DFT results

According to r²SCAN, the (201) surface of Ti2TaGe2 in P4/mbm has a work function of 4.46 eV.
According to a fit to the RPA's screening (on r²SCAN's bands), PbMg8Hg3S12 in P1 has an inverse range of the screening of 1.18 Å⁻¹.
At the r²SCAN+rVV10 level, InCdSbTe in Pmn2$_{1}$ shows a volume of 34.7 Å³/atom.
According to r²SCAN+rVV10, a WCa$_{35}$N$_{12}$Te$_{18}$(1 $\bar{2}$ 0) slab in P1 has a surface energy of 0.79 J/m2.
According to HSE06, Cu$_{2}$Y$_{3}$CsTe$_{6}$ in C2/m has a calculated least direct gap of 1.25 eV and a calculated band gap with spin-orbit coupling of 0.80 eV.
At the HSE06 level, MgScAlO4 in P2/m shows a net magnetic moment of 0.00 μB/atom.
According to RPBE, the (001) surface of LaCo2Ge2 in I4/mmm has an adsorption energy of O by RPBE of -0.81 eV.
According to r²SCAN, Sc2Fe3Ga4 in Cmc21 has a largest atomic moment of 2.54 μB, a magnetisation of 0.00 T, a size of the spin polarisation at Fermi level of 0.00 % and a lead of parallel spins over the best other order of -84 meV per magnetic atom.
According to HSE06, PbBaF$_{6}$ in R$\bar{3}$m has a net magnetic moment of 0.00 μB/atom.
According to r²SCAN, PaYBa$_{2}$O$_{6}$ in Fm$\bar{3}$m has a bulk modulus of 128 GPa.
According to r²SCAN, from the Fermi surface, AlGaFe in P4/nmm has a mean plasma frequency of 0.89 eV.
At the r²SCAN+rVV10 level, AuRb$_{4}$S in R$\bar{3}$m shows a formation energy of -0.65 eV/atom.
According to r²SCAN+rVV10, OsIrSb$_{4}$C$_{6}$O$_{6}$F$_{26}$ in P1 has a formation energy of -1.90 eV/atom.
According to r²SCAN+U, W$_{16}$MgSr$_{7}$O$_{48}$ in C2/m has a bulk modulus of 104 GPa.
According to r²SCAN, Zn$_{2}$Ti$_{3}$N in P4$_{1}$32 has a formation energy of -0.85 eV/atom.
At the r²SCAN+rVV10 level, HfLi$_{2}$TeO$_{6}$ in R3 shows a shear modulus of 104 GPa and a Young's modulus of 251 GPa.